DFT results

formula, symmetry, case, theory, remark, result, measured
Ti3WMo2B4, Amm2, "neutral Mo-on-Ti antisite (12-fold site), 30-atom cell", DFT-HSE06, -, D(E) averaged from about 0.4 eV below to about 0.4 eV above E_F 0.242 states/eV per atom, -
Fr3As, P6_3/mmc, "As_i[0] center, 24-atom cell, As-rich growth conditions", revTPSS, doubtful: it includes the strain energy of another functional's geometry, defect formation enthalpy ΔH_f 1.08 eV, -
Ru5Pt4, I4/mmm, "Fe_Pt center, sublattice concentration 1/12", r2SCAN+rVV10, -, D(E) averaged from about 0.4 eV below to about 0.4 eV above E_F 0.901 states/eV per atom; degree of spin polarisation around E_F 0.37 %; cell spin magnetic moment 1.552 Bohr magnetons; highest spin magnetic moment among all atomic sites 3.162 Bohr magnetons, -
zinc oxide (ZnO), P3m1, "Al_Zn center (site 4 of 5), sublattice concentration 1/15", r2SCAN+D3(BJ)-ATM, -, computed largest energy gap near the Fermi level 0.921 eV; computed HOMO-LUMO energy gap ΔE_HL 0.000 eV, "undoped ZnO (phase not stated): band gap 3.37 eV (direct, bulk, approximate)"
NiAl2, I4/mmm, "(100)-oriented surface, 6.0 Å thick", mBEEF, -, E_vac − E_F 4.59 eV, -
Sr3IrN3, P6_3/m, "(0001)-oriented surface, 10.5 Å thick", DFT-r2SCAN, -, E_vac − E_F 2.83 eV, -
Ni2AuAgPb4, P2/m, -, MACE-MPA-0 (machine-learned potential), -, mean atomic volume 22.8 Å³/atom, -
GeSi13, R3, "H_i[0] center, 28-atom cell, Si-rich growth conditions", optB88-vdW, doubtful: it includes the strain energy of another functional's geometry, defect formation enthalpy ΔH_f 1.58 eV, -